DFT results

FrEuSb (P4/nmm, no. 129) by r2SCAN+rVV10 shifted to the HSE06 gap -> index of refraction at 589 nm for light polarized perpendicular to the c-axis 2.37, refractive index along the c axis at 589 nm 2.50
CuMn3(PO4)4 (Pm, no. 6) by r2SCAN+U -> d ln M/d ln V 0.25, bulk modulus 64.5 GPa
ZrTi4N6 (Cmcm, no. 63) by DFT (r2SCAN) -> bare plasma frequency ωpl 3.13 eV, √⟨v_F²⟩ 3.26 ×10⁵ m/s, resistivity–mean free path product (ρλ) 18.3 ×10⁻¹⁶ Ω m², smallest intraband plasma frequency 1.79 eV, max. plasma freq. 4.12 eV, ρλ product along the best axis 12.0 ×10⁻¹⁶ Ω m²
LiCoPdO4 (Imma) by hybrid DFT (HSE06) -> theoretical electronic band gap 2.79 eV
C4H16CoN11O3 (C2/c, no. 15) by hybrid DFT (HSE06) -> theoretical lowest direct bandgap 3.78 eV, theoretical electronic band gap Eg with SOC included 3.75 eV
YbMgGa4 (P-6m2) by DFT (r2SCAN) -> bulk modulus B 66 GPa
CaLuO(BO3) (Pnma, no. 62) by hybrid DFT (HSE06) -> theoretical lowest direct bandgap 6.09 eV, theoretical electronic band gap Eg with SOC included 6.07 eV, theoretical smallest direct gap including spin–orbit coupling (SOC) 6.07 eV
SbBO3 (Cc, no. 9) by r2SCAN+rVV10 -> pressure coefficient of the band gap dE_g/dP -0.7 meV/GPa, theoretical band-gap deformation potential dE_g/d ln V 0.02 eV, theoretical V(∂Eg^dir/∂V) -0.49 eV, bulk modulus 25.9 GPa